Calculated properties

When the Se_{Cl} defect in Ag2ZnCl4 (I-4, tetragonal) (12.5% Se doping) is calculated with DFT-LDA (remark: doubtful: the cells may differ in a second way, such as a distortion that only some of them made, so their differences needn't come from the stated change), the largest spin moment on one atom is 0.646 μB.

When Au substituting for Zn (site 2 of 3) in CaSc2Zn9 (C2/m) (1 in 27) is calculated with LDA (VWN), the density of states within about 0.4 eV of the Fermi level is 0.624 states/eV per atom.

We ran HSE on the In_{Zn} defect in LaAuZnAs2 (P3m1, trigonal) (1 of 9 replaced) (remark: doubtful) and found that its density of states within about 0.4 eV of the Fermi level is 0.158 states/eV per atom.

We ran BEEF-vdW on a (100)-oriented surface of MgPd5Zn2 (I4/mmm, tetragonal) (8.2 Å slab) (remark: doubtful: it includes the strain energy of another functional's geometry) and found that its surface energy is 1.30 J/m².

When a (110)-oriented surface of RhSn4 (I41/acd, tetragonal) (8.9 Å slab) is calculated with HSE, the calculated band gap is 0.00 eV.

When a (010)-oriented surface of Pt5PdGe2Si (Amm2, orthorhombic) (22.8 Å slab) is calculated with r2SCAN+D3(BJ), the density of states within about 0.2 eV of the Fermi level is 0.239 states/eV per atom.

We ran HSE on LaPd5Ag2 (I4/mmm, tetragonal) and found that its density of states within about 0.2 eV of the Fermi level is 0.189 states/eV per atom.

When a sheet of Ta2MoS5Se (Cm) (2 layers) is calculated with MS1, the density of states within about 0.2 eV of the Fermi level is 0.585 states/eV per atom.